| Compound | Space group | System | Theory | Remark | Result |
|---|---|---|---|---|---|
| RbIrTe2 | P-3m1 | - | DFT-PBEsol | - | bulk modulus 50 GPa |
| Cu3VS3Se | R3m | +0.75% uniaxial strain along [11-20] | DFT-PBEsol | - | volume 19.3 Å³/atom |
| LaN2 | C2/c | - | DFT-PBEsol | without LO-TO splitting | highest optical phonon frequency at Γ 1346 cm⁻¹ |
| ZnLaPtAu | R3m | - | BEEF-vdW | - | electronic density of states near the Fermi level (within about 0.2 eV) 0.457 states/eV per atom; average band velocity magnitude at EF 6.053 10⁵ m/s |